First-principles data

Within r2SCAN with HSE06 band edges, interstitial Cu in CuSi2P3 in Cc (in the growth that favours it most) is found to have an energy of formation for net charge +1 with the electron chemical potential at the VBM of 0.97 eV and an energy of formation for net charge 0 with the electron chemical potential at the VBM of 1.91 eV.

Within r2SCAN with HSE06 band edges, interstitial Ho (Ho_{i}) in Li3HoSb2 in P-3m1 (in the growth regime where the defect forms most readily) is found to have an energy of formation for net charge +3 with the electron chemical potential at the VBM of 1.52 eV, an energy of formation for net charge +2 with the electron chemical potential at the VBM of 1.60 eV, an energy of formation for net charge +1 with the electron chemical potential at the VBM of 1.71 eV and an energy of formation for net charge 0 with the electron chemical potential at the VBM of 1.84 eV.